Calculated properties

| Crystal | Space group | Case | Method | Remark | Result |
|---|---|---|---|---|---|
| hexagonal La2O3 | #164 | H–Si defect pair (H(i)–Si(La)), charge +2, atom: O with 1 H at 0.98 Å and 5 La at 2.61 to 2.82 Å, 1.0 Å from the defect | r2SCAN | - | net Bader charge on O in the ground state -1.41 e; shift in the QTAIM atomic charge of O from its value in the defect-free crystal 0.03 e |
| β-Ga2O3 | #12 | Ga–Ca defect pair (Ga(i)–Ca(Ga)), in its lowest form at each charge | DD-r²SCAN | not checked against measurements | algebraically smallest eigenvalue of Pij, the elastic dipole tensor, in the 0 charge state (positive if the crystal expands) 32.2 eV; middle principal value of the elastic dipole tensor Pij at q = 0 (positive = expands the crystal) 39.0 eV; P1 in the 0 charge state (elastic dipole principal values ordered P1 ≥ P2 ≥ P3, positive for dilatation of the crystal) 43.3 eV |
| decomposition of HCOOH* to CHOH* + O* over Ru(10-15) in the presence of coadsorbed cyclopentadienyl (Cp) at 1.8 nm⁻² | - | 1.69 nm² cell | RPBE//rev-vdW-DF2 | the clean surface was searched harder than the layer; the clean surface's cell may differ in width | difference in gas-referenced transition-state energy between the covered and clean surfaces (covered − clean) 0.12 eV |
| amorphous Ga-Zn oxide (Ga:Zn = 1:1) | - | O atom (bonded to 3 Ga; 3.16 Å from the defect) at an O vacancy (charge 0; the missing O was bonded to 2 Ga and 1 Zn; nearest metals Ga at 1.2 Å, Ga at 1.6 Å, Zn at 2.1 Å, Zn at 2.8 Å and Ga at 3.2 Å) | HSE06 on r²SCAN geometries | such values missed their lab check; a learned potential made the glass | ¹⁷O C_Q 5.74 MHz |
| aminated monoclinic HfO2(001), with 3.8 bridging NH2 and 3.8 bridging OH per nm², then modified (NH2 replaced by Cl: 0.9 per nm²) | - | recoil ejection of HfCl from the surface, kick along the outward normal to the group HfCl as a whole, which has 5 Hf-O bonds to the surface and whose Hf lies 2.54 Å below the highest atom, 1.06 nm² cell at 0 K | r2SCAN | - | mean length of its Hf-O bonds to the surface before the kick 2.10 Å; d_Hf–Cl (intragroup, before kick) 2.47 Å; net charge of the group from Bader analysis before the impulse 1.86 e; q_Bader of the kicked Hf (before the kick) 2.56 e; avg. Bader charge (bonded O neighbors, pre-kick) -1.30 e |
| gaseous CuCl(OH) | - | name: chloro(hydroxo)copper | CCSD(T)//ωB97X-D3(BJ) | not checked against measurements; this method's vertical and adiabatic electronic energies are in an impossible order, so at least one is poor | ionisation energy (vertical) 10.81 eV |
| tausonite (SrTiO3) | - | Gd on the Sr site (GdSr) | DD-RSH-CAM | this method missed its lab check on levels | ZPL energy for hole capture by the 0 charge state 3.94 eV; reorganisation energy λ for hole capture by a centre of charge 0 0.75 eV; mean phonon energy Eph for capture of a hole by the 0 charge state 94 meV; HR factor S, lower limit (h⁺ capture, charge state 0) 8.0; classical NMP hole-capture barrier (initial charge state 0) 3.38 eV; free-to-bound emission peak (radiative hole capture, initial q = 0) 3.19 eV |
| CH2CHCH* dissociation to CH2CCH* and H* on the Al/Rh-terminated RhAl(110) surface at a preadsorbed Al(CH3) coverage of 5.9 nm⁻² | - | 1.01 nm² cell | r²SCAN+rVV10//rev-vdW-DF2 | not checked against measurements; the layer rearranges into a higher form than its reference, and a lower one may exist; an adsorbed state may be short-lived | surface reaction energy ΔE, each adsorbate in its own cell 0.18 eV |
| BCl3 adsorbed on Si(111), with one OH on each top Si atom | - | coverage 0.87 per nm², intact | r²SCAN+rVV10 | an idealized termination; a bond of the surface opens | shortest bond from adsorbate B to surface O 1.37 Å; closest H···Cl hydrogen-bonding contact, surface O-H as donor 1.96 Å; largest adsorption-induced change in B-Cl bond length 0.257 Å |
| amorphous In-Ga-Zn oxide (In:Ga:Zn = 1:4:1) | - | O atom (bonded to 1 In, 2 Ga and 1 Zn at 1.81 to 2.42 Å), defect-free, quenched sample 6 | r2SCAN | such values missed their lab check; a learned potential made the glass | ¹⁷O C_Q 4.09 MHz; electric-field-gradient (EFG) asymmetry η 0.86 |
| amorphous Ga-Zn oxide (Ga:Zn = 5:1) | - | O atom (bonded to 2 Ga and 1 Zn; 3.94 Å from the defect) at an O vacancy (charge 0; the missing O was bonded to 3 Ga and 1 Zn; nearest metals Ga at 1.4 Å, Ga at 1.8 Å, Zn at 2.6 Å, Ga at 2.8 Å and Ga at 3.5 Å) | HSE06 on r²SCAN geometries | such values missed their lab check; a learned potential made the glass; includes a lasting rearrangement of the glass | ¹⁷O C_Q -5.30 MHz |
| hydroxylated α-cristobalite SiO2(101) (single silanols, 4.9 OH/nm²) | - | band of the antisymmetric C-H stretch of CH3 bonded to O (4 modes per cell) at the reacting site after the step O-Hf(OMe)3* + H2S → O-Hf(OMe)2(SH)* + MeOH (earlier: Hf(OMe)4 monomer binds at O-H and loses OMe as MeOH), 1.6 nm² cell | r²SCAN+rVV10 | the product may have lower forms | ⟨d⟩ of the stretching bonds 1.095 Å; Cartesian interatomic force constant along the bond 29.3 eV/Å² |
| O_i near the SiO2/4H-SiC interface, polar (0001) and (000-1) faces | - | 2.2 Å into the 4H-SiC from interface 2, the C face, (000-1), of 4H-SiC against SiO2, bonded to 3 Si at charge +2, bonded to 1 C + 2 Si at charge -2 | r2SCAN | one site in one model; involves a charge that breaks a bond of the interface's own; the same calculation in HSE06 missed its lab check | U_eff (q = -1) 0.24 eV |
| ZrSiO4 | #141 | F interstitial (F(i)), in the lowest form on its migration path | DD-r²SCAN | a rival form or path lies close; not checked against measurements | lowest diagonal component of the elastic dipole tensor in its principal axes, for charge state +1 and a Fermi level at the valence band edge (positive if it swells the crystal) 3.9 eV; intermediate principal value of the elastic dipole tensor (positive = expansive) for charge state +1, Fermi level at the VBM 16.3 eV; elastic dipole tensor, max. principal value (q = +1, EF at VBM, > 0 for expansion) 19.8 eV |
| Sn at the coincidence interface of Ru(0001) with Si-terminated 3C-SiC(111) | - | one solute atom per 0.76 nm², matched at 4:3 surface cells, rotated by 30°, SiC strained by 1.4% and 1.4% | r2SCAN | this method missed its lab check; an idealized interface, with no sites tried inside the SiC; includes a transfer of charge that parted faces wouldn't have | Rice-Wang change in work of separation per solute atom, solute on the SiC fracture surface (negative if embrittling) -1.32 eV; change in interfacial work of separation ΔW_sep per area, solute on the SiC side after fracture -0.28 J/m^2 |
| the reaction Si3H8* → SiH3SiH2SiH2* + H* on Si-terminated IrSi(011) (axes b < a < c) precovered with 4.4 PF3 per nm² | - | 1.57 nm² cell | harmonic transition-state theory on rev-vdW-DF2 | this method missed its lab check on clean surfaces' barriers | lg(k_fwd/s⁻¹) at 200 °C 0.8; lg(k_fwd/s⁻¹) at 300 °C 2.5; lg(k_fwd/s⁻¹) at 400 °C 3.7; log10 of the reverse rate coefficient in s⁻¹ per surface site at 300 °C, for unit coverages of the reacting species -0.8; common logarithm of the reaction probability per surface collision from the gas phase at 300 °C, layer blocking not included -11.1 |
| amorphous In-Ga-Zn oxide (In:Ga:Zn = 2:3:1) | - | O atom (bonded to 1 In, 1 Ga and 1 Zn at 1.86 to 2.13 Å), defect-free, quenched sample 6 | HSE06 on r²SCAN geometries | such values missed their lab check; a learned potential made the glass | ¹⁷O C_Q -2.02 MHz |
| interstitial H near the interface of amorphous HfO2 on amorphous SiO2 | - | 4.0 Å into the amorphous HfO2 from interface 1, bonded to 1 O at charge +2, bonded to 3 Hf at charge -1 | HISS | one site in one model; shallow levels aren't counted; its depth differs with its charge | equilibrium charge state for EF = E_VBM of a-HfO2 2 e; stable charge state at the CBM of amorphous HfO2 -1 e |
| V_O in a-In-Ga-Zn-O (In:Ga:Zn = 3:1:1) | - | 168-atom sample no. 1 | HISS + transition-state theory with r²SCAN prefactors | a learned potential made the glass; not checked against measurements | log₁₀ Dq (cm² s⁻¹), q = +2, at 100 °C -23.0; log₁₀ Dq (cm² s⁻¹), q = +2, at 200 °C -18.3 |
| corundum (Al2O3) | - | N–Ga defect pair (NO–GaAl), charge +2, spin 1/2, about C1 symmetry, nucleus: Ga with 5 O at 1.82 to 2.13 Å, part of the defect, 2.64 Å from the atom with the most spin | HSE06 | the isotropic part lacks core polarization | isotropic hyperfine parameter a(⁶⁹Ga) -43.2 MHz; dipolar hyperfine coupling T(⁶⁹Ga) (A∥ = A_iso + 2T) 1.99 MHz |
| bare ZrN(100) | - | ordered monolayer of the carboxylic acid C7H6O2 (R-COOH → RCOO* + ½ H2, R = phenyl), 3.18 molecules per nm², 1 per cell | r²SCAN+rVV10 on rev-vdW-DF2 geometries | this kind of calculation missed its lab check; such changes were mostly too negative | Φ_coated − Φ_uncoated -0.01 eV |
| interstitial In near the interface of amorphous Al2O3 on amorphous InGaZn4O7 | - | 1.6 Å into the amorphous InGaZn4O7 from interface 2, bonded to 5 O at charge +3, bonded to 4 O + 1 Zn at charge +1 | HSE06 | one site in one model; the defect moves or rebonds away from this site | net spin moment of the cell at charge +2 1 μB; shortest bond length of the In atom, to O, charge state +2 2.084 Å; net atomic charge on the In atom from IAO population analysis, charge state +2 0.88 e; largest local magnetic moment by Hirshfeld analysis, on In, charge state +2 0.27 μB |
| interstitial H in amorphous In-Ga-Sn oxide (In:Ga:Sn = 4:1:1) | - | charge +1, as a hydroxyl whose O is bonded to In at 2.08 Å, In at 2.10 Å, In at 2.49 Å, with the next O 1.81 Å from H | r2SCAN | a learned potential made the glass; this method's wavenumbers just missed their lab check | harmonic O–H bond-stretching wavenumber 3493 1/cm; O–H bond distance 0.977 Å; q_Bader(H) 0.63 e |
| SiF2I* → SiF2* + I* on Si/Ti-terminated Ti5Si3(0001) | - | - | r²SCAN+rVV10//rev-vdW-DF2 | the same calculation in rev-vdW-DF2 missed its lab check; run without spin, with rev-vdW-DF2's change with spin added; the program warned about an electronic state; the barrier may be far too high, as the top wasn't joined to the reactant; no saddle, as the path falls straight to the products | ΔE_max of the proposed path vs. adsorbed reactant 0.66 eV |
| La2Si2O7 in non-crystalline form | - | reaction Si-O + H2S → Si-SH + H-O of one molecule with one Si-O bond, at one 1.61 Å bond picked for a low transition state, with the attacked Si bonded to 4 O, and the leaving O to 1 Si and 2 La at angles of 99° and 109° to the bond | transition-state theory on r²SCAN+rVV10 | not checked against measurements; a learned potential made the glass; other bonds change too; the search is unsure in glasses with a metal; includes the molecule's move from another atom, where it may react more easily; the attacked bond doesn't fully break; no tunnelling or back reaction | log10 rate coefficient (s⁻¹, molecule already at the bond, 400 °C) 9.8; log10 rate coefficient (s⁻¹, molecule already at the bond, 900 °C) 11.2 |
| gas-phase abstraction Si(CH3)3(N(CH3)2) + CF3 → Si(CH2)(CH3)2(N(CH3)2) + CHF3 | - | - | ωB97M-V//ωB97X-D3(BJ) | this method missed its lab check on activation energies | enthalpic barrier at 298 K from infinitely separated reactants along the doublet reaction path 29.9 kJ/mol |
| wurtzite AlN | #186 | S–C defect pair (SN–CN), charge 0, atom: Al with 1 C at 1.87 Å, 2 N at 1.87 Å and 1 S at 2.23 Å, 1.9 Å from the defect | r2SCAN | - | net Bader charge on Al in the ground state 2.34 e; shift in the QTAIM atomic charge of Al from its value in the defect-free crystal -0.06 e |
| a-InGaZnO (In:Ga:Zn = 2:1:1) | - | O atom (bonded to 2 In and 1 Zn; 3.45 Å from the defect) at an O vacancy holding one H (charge -1; as H on metal; the missing O was bonded to 1 In, 1 Ga and 1 Zn; nearest metals Ga at 1.5 Å, In at 1.9 Å, Zn at 2.4 Å, Ga at 3.4 Å and Ga at 3.6 Å) | HSE06 on r²SCAN geometries | such values missed their lab check; a learned potential made the glass; it may ionize in a larger cell; metals trap two of the electrons, and in HSE06 such forms are almost never as stable as charge +1 | ¹⁷O C_Q 4.71 MHz |
| scandium replacing one silicon atom 4.5 Å beneath the tetragonal MoSi2(110) surface terminated by molybdenum and silicon | - | - | RPBE on rescaled rev-vdW-DF2 geometries | the same calculation in rev-vdW-DF2 missed its lab check on pure metals | substitutional energy of Sc at the Si site (μ_Sc and μ_Si from the pure solids) 1.25 eV |
| Ru2Al3 | #139 | Sc impurity, rich limits set by the pure elements or spontaneous vacancies, ignoring other compounds | optB86b-vdW on r²SCAN geometries | the same calculation in r2SCAN missed its lab check; this route is in doubt | equilibrium Ea for Ru-vacancy-assisted diffusion from the ground-state site, Ru-rich 7.36 eV; equilibrium activation energy Q for diffusion via Al vacancies in the Ru-rich limit, measured from its lowest-energy site 2.94 eV; equilibrium activation energy Q for diffusion via Ru vacancies in the Al-rich limit, measured from its lowest-energy site 3.31 eV; equilibrium Ea for Al-vacancy-assisted diffusion from the ground-state site, Al-rich 4.47 eV |
| 4H-SiC | - | Pt on the Si site (PtSi), 4H polytype, charge -2, spin 1, on the hexagonal site of Si, about C3v symmetry, nucleus: Pt with 4 C at 2.09 to 2.13 Å, part of the defect and with the most spin | HSE06 | transition-metal guests' couplings missed their lab check; the ground state is unsure; much of the isotropic part may be the PAW potential's error; the orbital term is left out, and may be large | ¹⁹⁵Pt hyperfine A-tensor eigenvalue closest to zero -297 MHz; platinum-195 hyperfine interaction principal value of second-largest magnitude -297 MHz; largest-magnitude principal ¹⁹⁵Pt HFCC -778 MHz; core contribution to the ¹⁹⁵Pt Fermi-contact term (A1c) -506 MHz |
| Si-C scission of Si(OH)3-CH2F by OH⁻ in water, modelling a low-k film before or after plasma exposure | - | 3 further explicit waters, etchant at 1 mol/L, associative path | B3LYP-D4/C-PCM | this method missed its lab check | ΔG at 25 °C from the lower to the upper of the two points defining the ωB97M-V barrier 128.9 kJ/mol |